In the lab, La2O3 (hexagonal, P-3m1) shows a formation enthalpy of -428.7 kcal/mol (298.15 K). PBE+D3 gives C-type lanthanum sesquioxide (remark: doubtful: it includes the strain energy of another functional's geometry) an E$_{form}$ of -3.39 eV/atom.
PBE+D3(BJ) gives TiReSe$_{4}$ (space group P$\bar{6}$m2, No. 187) (P = 1 GPa) (remark: doubtful) a net magnetic moment μ of 0.00 μB per atom.
DFT (LDA) gives Zn$_{3}$SeTe$_{2}$ (space group P3m1, No. 156) an electron band mass of 0.09 m0.
As measured, HfN (cubic, Fm-3m) has a density of 13.9 g/cm³. DFT (LDA) predicts that HfN (hafnium(III) nitride) (space group P6$_{3}$/mmc, No. 194) has a crystallographic density D$_{x}$ of 14.33 g/cm3, an a of 3.102 Å, a c-axis length of 5.351 Å and an avg. NN distance at the Hf site (6 neighbors) of 2.236 Å.